Computed values

According to r2SCAN, cubic double perovskite Ba$_2$NbO$_6$Y has a work of adhesion at the interface with Al(001) calculated with the r2SCAN functional of 0.72 J/m^2 and a wetting ratio W$_{ad}$/2γ with Al(001) (r²SCAN) of 0.34.

At the r2SCAN+rVV10 with HSE06 band edges level, a film of A15 W(110) on tetragonal AlInAs$_2$(100) [zincblende (110)] (remark: this method failed a lab check: a barrier's change between two metals on one substrate) shows an electron barrier height of 0.521 eV and a hole barrier height of 0.877 eV.

According to r2SCAN, the (110) surface of D03 Fe3Ga (space group Fm-3m) has a specific surface energy of 1.9 J/m^2.

At the r2SCAN+rVV10 with HSE06 band edges level, cubic GaAs(110) covered by monoclinic TiS$_3$(001) shows a barrier height for holes going from TiS$_3$ to GaAs of -0.664 eV and a barrier height for electrons going from GaAs to TiS$_3$ of -0.884 eV.

According to r2SCAN+rVV10 with HSE06 band edges, P-4m2 CdZnTe2(100) [zincblende (110)] on Fm-3m CdF2(110) has a barrier height for holes going from CdZnTe$_2$ to CdF$_2$ of 4.74 eV and a barrier height for electrons going from CdF$_2$ to CdZnTe$_2$ of 1.04 eV.

According to r2SCAN+rVV10, cubic LaAlO$_3$(110) on cubic CeO$_2$(110) has a W$_{sep}$ of 1.48 J/m^2, a smallest cross-interface atomic separation of 2.25 Å and an interfacial dipole of 1.62 eV.

At the r2SCAN+rVV10 with HSE06 band edges level, corundum-structured In$_2$O$_3$(01$\bar{1}$2) covered by Pd(001) shows an electron barrier height of 0.340 eV.

According to r2SCAN, FeGaMn(10$\bar{1}$3) surface (space group P6$_3$/mmc) has a specific surface energy of 1.7 J/m^2.

According to r2SCAN+rVV10, body-centered cubic Li(100) on body-centered cubic Nb(100), coincidence cell 3 has a W$_{sep}$ of 1.70 J/m^2, a smallest cross-interface atomic separation of 2.87 Å and a contact potential V$_c$ of -0.569 eV.

At the r2SCAN level, Ga$_2$OSc$_4$ (space group I4/mmm) shows an enthalpy of formation of -1.3 eV atom⁻¹.

At the r2SCAN+rVV10 with HSE06 band edges level, a vertical CdI$_2$/WSi$_2$N$_4$ heterostructure of monolayers shows a barrier height for electrons going from WSi$_2$N$_4$ to CdI$_2$ of -0.584 eV.

At the r2SCAN+rVV10 with HSE06 band edges level, chalcopyrite CuAlTe$_2$(110) covered by rhombohedral Bi$_2$GeTe$_4$(0001) shows a barrier height for holes going from Bi$_2$GeTe$_4$ to CuAlTe$_2$ of -0.0813 eV and a barrier height for electrons going from CuAlTe$_2$ to Bi$_2$GeTe$_4$ of -1.85 eV.

According to r2SCAN+rVV10, B3 BeTe(110) on tetragonal Ba$_4$Sb$_2$O(001) has a W$_{sep}$ of 0.335 J/m^2, a smallest cross-interface atomic separation of 2.34 Å and an interfacial dipole of 1.13 eV.

According to r2SCAN+rVV10, cubic AlP(110) on hexagonal AlN(11$\bar{2}$0) has a W$_{sep}$ of 1.46 J/m^2, a smallest cross-interface atomic separation of 1.85 Å and an interfacial dipole of 0.767 eV.

According to r2SCAN+rVV10, a tetragonal Cu2ZnGeS4 (001)/anti-bixbyite Mg3P2 (100) junction has a W$_{sep}$ of 0.745 J/m^2, a smallest cross-interface atomic separation of 2.21 Å and an interfacial dipole of 0.138 eV.

According to r2SCAN with HSE06 band edges, CoSi2 on InGaP2(001) (remark: this method failed a lab check: a barrier's change between two contacts on one III–V crystal; this method failed a lab check: a barrier's change between two nitrides or other such compounds on Si or Ge) has an electron barrier height of 0.949 eV and a hole barrier height of 0.784 eV.

At the r2SCAN+rVV10 level, orthorhombic NiSi(111) on cubic BaF$_2$(111) (remark: this method failed a lab check: work of separation) shows a W$_{sep}$ of 0.720 J/m^2.

At the r2SCAN+rVV10 with HSE06 band edges level, Pnma LaRhO3(001) on F-43m AlAs(110) shows a barrier height for holes going from LaRhO$_3$ to AlAs of -0.923 eV and a barrier height for electrons going from AlAs to LaRhO$_3$ of -0.756 eV.

At the r2SCAN+rVV10 level, cubic TiW(110) [bcc (110)] on monoclinic Cu$_2$GeSe$_3$(010), coincidence cell 2 (remark: this method failed a lab check: work of separation) shows a W$_{sep}$ of 2.97 J/m^2.

According to r2SCAN+rVV10, bct In(101) on cubic ScNiSb(110) has a smallest cross-interface atomic separation of 2.53 Å and an interfacial dipole of 0.120 eV.

At the r2SCAN with HSE06 band edges level, a Co/Ge(111) stack shows an electron barrier height of 0.564 eV and a hole barrier height of 0.0889 eV. Measurements on Co on Ge find a Schottky barrier for electrons of 0.5 eV (300 K, n-type).

According to r2SCAN+rVV10 with HSE06 band edges, P63/mmc Tc(10-10) on P3121 BiPO4(0001) (remark: this method failed a lab check: a barrier's change between two metals on one substrate) has an electron barrier height of 1.64 eV and a hole barrier height of 3.45 eV.

At the r2SCAN+rVV10 level, cubic BaSe(100) on cubic Li$_2$AgSb(100) shows a W$_{sep}$ of 0.834 J/m^2, a smallest cross-interface atomic separation of 2.75 Å and an interfacial dipole of -1.15 eV.

According to r2SCAN+rVV10, trigonal SrGeTeO$_6$(11$\bar{2}$0) on hexagonal MoTe$_2$(0001) has a W$_{sep}$ of 0.394 J/m^2, a smallest cross-interface atomic separation of 1.89 Å and an interfacial dipole of 0.998 eV.